{"formula": "triclinic PbThMo10Re2Se4S12", "sg": "P-1, No. 2", "case": "temperature: 300", "xc": "DFT (r2SCAN)", "lattice thermal conductivity along c at 300 K by the Boltzmann equation in r2SCAN [W/(m K)]": 1.00}
{"formula": "B1 CdSe", "xc": "r²SCANh", "formation energy [eV/atom]": -0.69, "measured": "CdSe (α, P63mc): formation enthalpy -136.6 kJ/mol (298.15 K, emf)"}